Formula; Symmetry; Method; D(E) averaged from about 0.4 eV below to about 0.4 eV above EF [states/eV per atom]
BaScAu; P4/nmm; HSE12s; 1.159